Simulation summary

[the study of adsorption in HSE06+D4 (starting from r2SCAN's structures)] (010) CrAl₂Bi₈Si₉O₃₆ surface (space group Pm), slab: large (remark: on one of two sides that nearly tie): adsorption energy E_ads of OH calculated using HSE06 with the D4 dispersion correction = 2.54 eV
[DFT (r2SCAN)] Cu₂NiLa₂ (space group Cmcm): heat of formation = -0.2 eV/atom
[PBEsol against the same mixture relaxed again] Hf₁₅Sr₁₆TeO₄₈ (space group P1), compare: mixture: E(compound) − E(competing-phase mixture) in PBEsol = 14 meV atom⁻¹
[DD-r2SCANH with spin-orbit coupling] Ta₄Ba₅O₁₅ (space group P-3m1): DD-r2SCANH minimum direct gap minus fundamental gap = 0.01 eV
[r2SCAN+rVV10] BeLiB₅As (space group P2₁/c): shear modulus μ = 126 GPa, Young's modulus = 293 GPa
[DFT (PBEsol)] HfPd2Ag2 (space group Cmmm): total magnetic moment per atom = 0.0 Bohr magnetons per atom
[DFT (r2SCAN)] WTiMgBa₃O₉ (space group P6₃mc): heat of formation = -3.1 eV/atom
[HSE06, as a correction to r2SCAN+rVV10] (11-1) ThPbO₄ surface (space group P2/c): ionisation energy calculated with HSE06 = 7.60 eV, hybrid-functional (HSE06) electron affinity at the most stable facet = 4.51 eV